Formula, Method, Remark, Result
body-centered cubic sodium(111)/orthorhombic Ag₃Sn(100), r²SCAN+rVV10, -, ideal work of separation 1.02 J/m^2; shortest film–substrate distance 2.93 angstrom; junction contact potential -1.87 eV
"orthorhombic Y₄C₅(110)/fcc copper(111), coincidence cell 3", r²SCAN+rVV10, -, ideal work of separation 2.24 J/m^2; shortest film–substrate distance 1.94 angstrom; junction contact potential -1.35 eV
"trigonal BaMg₂Sb₂(0001) contacted by α-W(110), coincidence cell 2", r²SCAN+rVV10 with HSE06 band edges, this method failed a lab check: a barrier's change between two metals on one substrate, Schottky barrier to the conduction band 0.225 eV; Schottky barrier to the valence band 0.941 eV
"cubic thallium bromide (110) on a cubic germanium(110) substrate, coincidence cell 2", r²SCAN+rVV10 with HSE06 band edges, -, valence band offset ΔEv (positive if lower in Ge) -1.58 eV; conduction band offset ΔEc (positive if lower in Ge) -0.404 eV